When one HCl molecule in GeS2 (amorphous) (in the limiting constriction of one cell, whose centre lies 2.37 Å from the nearest atom of the undistorted network, shortest contact 2.01 Å for H···S) is calculated with r2SCAN+rVV10 (remark: a learned potential made the glass; for the intact gas, which may also react with the glass), the hop length d over the migration barrier is 4.3 angstrom, the maximum net host-atom displacement Δr_max for the jump is 0.5 angstrom, the Em of that single hop from its higher-energy site (coarser settings) is 0.40 eV and the saddle-point energy of that single hop relative to its lower-energy endpoint (lower-precision settings) is 0.63 eV.